Computed values

Crystal & Symmetry & System & Method & Remark & on-site force constant of Sr along the softest direction [eV/Å²] & on-site force constant of Sr along the intermediate principal axis [eV/Å²] & Largest eigenvalue of the on-site force-constant matrix of Sr [eV/Å²] \\
\hline
wurtzite GaN & P63mc & Sr_Ga defect, net charge -1 e & HSE & from a small supercell, whose images affect the defect strongly & 14.6 & 15.9 & 15.9 \\